- LuYO4 (Cm, no. 8): LDA (remark: doubtful: it includes the strain energy of another functional's geometry) heat of formation -3.38 eV atom⁻¹
- Ru4Ir4Co (I4/mmm), (110) surface, 11.3 Å film: r²SCAN (remark: doubtful: it includes the strain energy of another functional's geometry) surface energy γ 3.38 J/m^2
- InSb2Se3 (P-3m1), As substituting for Sb (3-fold site), 1 in 12: rVV10 substitution energy -0.07 eV
- CaRhIrSn2 (P4/nmm, no. 129), indium-for-tin substitution (5-fold site), doped with 25% indium: HLE17 N(E) within ~0.4 eV of E_F 0.483 states/eV per atom
- ordered Sn0.5Ge0.1875Si0.3125 (Pm, no. 6), bismuth-for-tin substitution (site 7 of 8), substituted fraction x = 1/16: N12 N(E) within ~0.4 eV of E_F 0.175 states/eV per atom
- ZrTaAg (100) surface (P4/nmm, no. 129), film 5.1 angstroms in thickness: TASK N(E) within ~0.2 eV of E_F 0.906 states/eV per atom
- In6P2AsSb3 (Pmm2, no. 25), lead-for-indium substitution (site 6 of 6), substituted fraction x = 1/12: GGA-PBEsol substitution energy 1.03 eV
- CaTi4O8 (R-3m), neutral O vacancy (site 1 of 2), 26-atom cell, from the pure elements: HSE (remark: doubtful: it includes the strain energy of another functional's geometry) defect formation enthalpy ΔH_f 6.02 eV